Σ29 (520)[001] symmetric tilt grain boundary in fluorite CoSi2 | PBEsol + Landauer transport (remark: the same calculation in r2SCAN missed its lab check on pure metals' clean boundaries; its magnetic state is unsure) | spin-up resistance-area product 4.08 fΩ m² | specific resistance for spin-down electrons 4.08 fΩ m²
RuAl(110)/O/RuAl(110) sandwich (CsCl-type RuAl, 14.3 O atoms per nm²), layers listed bottom to top, close-packed directions aligned | LDA + Landauer transport (remark: the same calculation in r2SCAN missed its lab check on sharp joins of pure metals; an idealized interface; its magnetic state is unsure; a lower structure may exist) | spin-up resistance-area product 12.1 fΩ m² | specific resistance for spin-down electrons 12.1 fΩ m²